First-principles data

Task: estimate the DFT-HSE06 result for Al₂LuLaO₆ (I-42m, tetragonal).
Answer: calculated band gap 5.37 eV

Task: estimate the DFT-PBEsol result for Al₉Pt₂ (P2₁/c, monoclinic) (+2.25% equibiaxial strain in (001), other strain components zero).
Answer: calculated band gap 0.00 eV

Q: What does DFT-PBE give for NbTiSn₂O₆ (P4/mmm, tetragonal)?
A: The calculated band gap is 0.00 eV.

Q: What does GW (G0W0 from PBE) give for ZnO (F-43m)?
A: The calculated band gap is 1.92 eV.
In experiments on it, the band gap is 3.27 eV (zinc blende).